First-principles data

r²SCAN+D4 run on brucite (MgH2O2), nanosheet, 5 ML finished: electron affinity = 0.58 eV
DFT-LDA run on InAl2As3(100) surface (I-4m2, No. 119), 8.2 Å slab finished: electron affinity = 4.38 eV
DFT-LDA run on hexagonal Na3P (P63/mmc), (0001) surface, 4.4 Å film finished: electron affinity = 1.64 eV
r²SCAN run on cristobalite-like germanium diselenide(110) surface (I-42d, No. 122), 14.3 Å slab finished: electron affinity = 4.72 eV
PBE+D3(BJ) run on AlInO3 (R3c), (11-20) surface, 7.8 Å film finished: electron affinity = 5.00 eV
PBE+D3(BJ) run on In2CTe (R3m), (11-20) surface, 6.0 Å film finished: electron affinity = 4.35 eV
GGA-PBE run on CdHgZnTe3 (Imm2), (010) surface, 6.9 Å film finished: electron affinity = 3.97 eV
LAK run on InAl4P3As2(11-20) surface (R3m, No. 160), 6.0 Å slab finished: electron affinity = 4.85 eV
PW91 run on VF4, O substituting for F (1-fold site) in a sheet, 12.5% O finished: electron affinity = 7.24 eV
DFT-LDA run on bismuth telluride (Bi2Te3) (R-3m, No. 166), nanosheet, 1-layer finished: electron affinity = 4.66 eV [experimental value: Bi2Te3 (R-3m): electron affinity = 5.2 eV]
r²SCAN run on Ga3AsSb2(100) surface (I-4m2, No. 119), 8.5 Å slab finished: electron affinity = 4.08 eV
GGA-PBE run on Ge2N2O(010) surface (Cmc21, No. 36), 5.8 Å slab finished: electron affinity = 4.91 eV
GGA-PBE run on lithium metasilicate (Li2SiO3) (Cmc21, No. 36), (110)-oriented surface, 9.2 Å slab finished: electron affinity = 2.46 eV
HSE run on TaVO5(010) surface (P21/m, No. 11), 9.3 Å slab finished: electron affinity = 4.78 eV
DFT-LDA run on InGaSeTe, sheet (remark: doubtful) finished: electron affinity = 4.87 eV
DFT-LDA run on ordered InSe0.5S0.5 (P-3m1, No. 164), nanosheet, 1-layer (remark: doubtful) finished: electron affinity = 4.67 eV
HSE06@PBE run on Pb4SSe2Te (Cm), sheet, 2 layers (remark: doubtful) finished: electron affinity = 3.36 eV
GGA-PBE run on α-cristobalite germanium dioxide(001) surface, 5.5 Å slab finished: electron affinity = 5.99 eV
HSE run on In3P2Sb(100) surface (I-4m2, No. 119), 10.8 Å slab finished: electron affinity = 3.82 eV
r²SCAN+D3(BJ) run on diindium pentatelluride (In2Te5) (Cmc21, No. 36), nanosheet, 2 ML finished: electron affinity = 3.98 eV
rSCAN run on thortveitite-type cadmium pyrovanadate(110) surface, 16.3 Å slab finished: electron affinity = 4.65 eV
GGA-PBEsol run on PbI2 (P42/mnm), (001) surface, 7.1 Å film finished: electron affinity = 4.07 eV
HSE run on PbSnSSe(11-20) surface (R3m, No. 160), 6.3 Å slab finished: electron affinity = 3.81 eV
HSE06@PBE run on Ge2SiN4(010) surface (P21/m, No. 11), 6.1 Å slab finished: electron affinity = 4.50 eV